DFT results

| Crystal | Symmetry | System | Theory | Result |
|---|---|---|---|---|
| HfTe3 | P-1, #2 | - | rev-vdW-DF2 | DOS within ~0.4 eV of EF 0.350 states/eV per atom |
| Al3ZnAg4Ca2 | P-4m2, #115 | neutral V_Ag defect (site 3 of 3), 30-atom supercell | SG4 | DOS within ~0.4 eV of EF 0.488 states/eV per atom |
| RuO2 | Pa-3 | P substituting for Ru, 1 in 8 | DFT-PBEsol | DOS within ~0.4 eV of EF 0.596 states/eV per atom |
| Ti2O3 | Immm, #71 | Zr_Ti defect, with 7.14% zirconium | DFT (LDA) | DOS within ~0.4 eV of EF 0.444 states/eV per atom |
| TiTaCr4 | F-43m | Sc substituting for Ti, 1 in 4 | r2SCAN+SOC | DOS within ~0.4 eV of EF 0.611 states/eV per atom |
| FeCoB2 | Amm2 | - | DFT (LDA) | DOS within ~0.4 eV of EF 0.836 states/eV per atom; electron spin polarization in an energy window around EF -11.60 %; max. atomic spin moment ms 0.613 Bohr magnetons |
| MoZrSeTe3 | P3m1, #156 | Sb_Te defect (site 3 of 3), 1 of 12 replaced | optB88-vdW | DOS within ~0.4 eV of EF 0.509 states/eV per atom |
| Pt2Rh | I4/mmm, #139 | neutral V_Pt defect, 27-atom supercell | DFT-HSE06 | DOS within ~0.4 eV of EF 1.032 states/eV per atom |